Calculations on In on the Pb site (next to 3 S and 3 Se) in monoclinic Pb5 S2 Se2 Te1 (Cm, No. 8) (1 of 15 replaced) with HSE06 hybrid DFT yield a theoretical widest gap near the Fermi level of 0.766 eV and a theoretical gap between filled and empty levels of 0.000 eV.

With TASK, we obtain for the neutral O interstitial in triclinic indium gallium aluminum antimonide (InGa3Al3Sb7) (P1, No. 1) (28-atom simulation cell) a theoretical widest gap near the Fermi level of 1.223 eV and a theoretical gap between filled and empty levels of 1.223 eV.

Calculations on As substituting for O (site 1 of 5) in Ba2TiSnO6 (Pmm2) (1 in 24) with LC-ωPBE yield a theoretical widest gap near the Fermi level of 6.344 eV, a theoretical gap between filled and empty levels of 6.344 eV, a net spin moment of the cell of 1 μB and a largest spin moment on one atom of 0.433 μB.

With WC, we obtain for Al on the Cd site in trigonal Cd1 Se2 Te2 Zn3 (P3m1, No. 156) (1 of 4 replaced) a theoretical widest gap near the Fermi level of 0.409 eV and a theoretical gap between filled and empty levels of 0.000 eV.

With DD-RSH-CAM, we obtain for Sb on the Ta site in orthorhombic tantalum oxide (Ta2O5) (Cmmm, No. 65) (1 of 8 replaced) a theoretical widest gap near the Fermi level of 4.997 eV and a theoretical gap between filled and empty levels of 4.997 eV. When undoped Ta2O5 (phase not stated) is measured, the band gap is 3.9 eV.

Calculations on As on the S site (site 1 of 5) in monoclinic Cd1 S5 Se1 Zn5 (Cm, No. 8) (1 of 15 replaced) with GGA-PBEsol (remark: doubtful: the moment doesn't fit the electron count, so bands are partly filled on this k-mesh) yield a theoretical widest gap near the Fermi level of 0.838 eV and a theoretical gap between filled and empty levels of 0.000 eV.

Calculations on Sb on the Bi site (site 2 of 2) in rhombohedral Bi2 Ge2 Te5 (R3m, No. 160) (1 of 8 replaced) with HSE06 hybrid DFT yield a theoretical widest gap near the Fermi level of 0.429 eV and a theoretical gap between filled and empty levels of 0.429 eV.

With r2SCAN meta-GGA, we obtain for a neutral F interstitial in Zr2Sn3S3Se7 (Cm) (30-atom cell) a theoretical widest gap near the Fermi level of 0.465 eV and a theoretical gap between filled and empty levels of 0.000 eV.